First-principles data

YLuTi2O7 [C2] by LC-ωPBE => calculated lowest direct band-gap energy E_dir 11.14 eV
CaPb3Ge2O8 [C2], -1% uniaxial strain along [010] by hybrid DFT (HSE06) => calculated lowest direct band-gap energy E_dir 4.126 eV, mh* (harmonic average over directions) 1.522 m_e, energy relative to the unstrained structure 0.476 meV/atom, axial stress under uniaxial loading (tensile positive) -0.997 GPa